Calculated properties

4H-SiC (P63mc) at a substitutional Sn doping level of 7.6×10²⁰/cm³ (1.56% of C lattice sites), periodic array of neutral dopants, site beside 4 Si (hexagonal), at the undoped r2SCAN lattice, site symmetry 3m, no spin-orbit coupling
functional: LAK on r²SCAN geometries
remark: not checked against measurements; another form is close in energy, and other methods may prefer it
calculated mean energy of the Sn p level in the gap (above the valence band edge): 0.86 eV
calculated bottom of the Sn p level in the gap (above the valence band edge): 0.65 eV
calculated top of the Sn p level in the gap (above the valence band edge): 1.16 eV
filling of the Sn p level in the gap: 100 %
share on Sn of the Sn p level in the gap: 34 %